Simulation summary

PBEsol on HSE06 geometries predicts that Cd on Ga's site next to Mn on Ga's site in wurtzite GaN in P63mc (charge 0, spin 3/2, about Cs symmetry, nucleus: Mn with 4 N at 1.79 to 1.94 Å, part of the defect and with the most spin) (remark: transition-metal guests' couplings missed their lab check; the orbital term is left out, and may be large) has a ⁵⁵Mn Fermi contact parameter of -81.8 MHz and a dipolar part T of the ⁵⁵Mn hyperfine interaction (A∥ = a_iso + 2T) of -41.5 MHz.